DFT results

Formula & System & Method & Remark & Log10 of the prefactor in s⁻¹ (including the zero-point term, 900 °C) \\
\hline
GeSe in the amorphous state & reaction Ge-Se + NH3 → Ge-NH2 + H-Se of one molecule with one Ge-Se bond, at one 2.51 Å bond picked for a low product, with the attacked Ge bonded to 3 Se, and the leaving Se to 2 Ge at an angle of 101° to the bond & transition-state theory on r2SCAN+rVV10 & not checked against measurements; a learned potential made the glass; the attacked bond doesn't fully break; no tunnelling or back reaction & 13.7 \\